Simulation summary

[TASK on r2SCAN geometries] P-4m2 Si3Ge containing P_Si substitutional defects at 1.9×10²⁰ cm⁻³ (0.521% of all Si sites), ordered alloy, periodic neutral dopants, site beside 4 Si, r2SCAN lattice of the undoped material, site symmetry -42m, SOC not included (remark: not checked against measurements; another form is close in energy, and other methods may prefer it): dopant-induced VB edge shift (host-core reference) = -0.011 eV, spectral weight retained by the valence band edge = 98 %, P contribution to the valence band maximum = 0.2 %, host-core-aligned shift of the conduction band minimum (CBM) with doping = -0.025 eV, Bloch character retained by the conduction band edge = 100 %, fraction of the conduction band edge state on phosphorus = 0.4 %
[LAK on r2SCAN geometries] GaSb:Si (F-43m, N_Si = 5.5×10²⁰ cm⁻³, 3.12% of Sb sites), periodically arranged neutral impurities, cell dimensions from r2SCAN+rVV10 for the undoped crystal, no spin-orbit interaction (remark: not checked against measurements): dopant-induced VB edge shift (host-core reference) = 0.047 eV, spectral weight retained by the valence band edge = 100 %, Si contribution to the valence band maximum = 1.3 %, host-core-aligned shift of the conduction band minimum (CBM) with doping = 0.041 eV, Bloch character retained by the conduction band edge = 99 %, fraction of the conduction band edge state on silicon = 1.0 %